First-principles data

We ran RPBE//rev-vdW-DF2 on the reaction WBr$_2$* + H* → WBr* + HBr* on Si-terminated tetragonal WSi$_2$(112) (remark: this method puts whole depositions too far uphill) and found that its energy of reaction with all species adsorbed separately is 1.43 eV. When the dissociation of adsorbed HCN into adsorbed CN and H on Cu(111) is calculated with rev-vdW-DF2 (remark: not checked against measurements), the energy of reaction with all species adsorbed separately is -0.33 eV. We ran optB88-vdW//rev-vdW-DF2 on NH* → H* + N* on Si-terminated NbSi$_2$(10$\bar{1}$2) (remark: not checked against measurements; the surface itself rearranges) and found that its energy of reaction with all species adsorbed separately is 0.18 eV. When the reaction O-H* + Ru(dmpd)2 → O-Ru(dmpd)* + Hdmpd (Ru(dmpd)2 = bis(2,4-dimethylpentadienyl)ruthenium) on OH-covered Cu$_2$O(100) (5.6 bridging OH per nm²), a model for native Cu oxide (1.43 nm² cell) is calculated with optB88-vdW//r2SCAN+rVV10 (remark: not checked against measurements), the energy change of reaction from isolated reactants to adsorbed products is -0.52 eV, the ΔE$_r$ for non-interacting reactants going to non-interacting products is 0.52 eV and the desorption energy E$_{des}$ of the gas-phase product is 1.04 eV. We ran rev-vdW-DF2 on the reaction Mo(CH2CHCH2)(Cp)* → Mo(Cp)* + CH2CHCH2* on Mo(110) (remark: this method puts whole depositions too far uphill) and found that its energy of reaction with all species adsorbed separately is -0.26 eV. We ran RPBE//rev-vdW-DF2 on the reaction Ru(cod)(CO)* → Ru(cod)* + CO* on Ru(0001) (cod: 1,5-cyclooctadiene) (remark: this method puts whole depositions too far uphill) and found that its energy of reaction with all species adsorbed separately is 0.15 eV. We ran HSE06-D3(BJ)//r2SCAN+rVV10 on the etch step *OH + *OH → *O + H2O(g) (H2O forming from OH and a neighbouring OH; once the site has reacted with 2 HCl) on bare amorphous HfO2 (1.19 nm² cell) (remark: not checked against measurements; one patch of a glass that a learned potential made; other bonds change too; the initial surface may have a lower form) and found that its E$_{rxn}$ to the separated products, best site found is 1.25 eV. We ran rev-vdW-DF2 on the breakup of surface-bound Al(N(CH$_3$)$_2$)F into AlF and N(CH$_3$)$_2$ adsorbates on aluminum-terminated gamma-TiAl(110) (remark: this method puts whole depositions too far uphill) and found that its energy of reaction with all species adsorbed separately is 0.41 eV.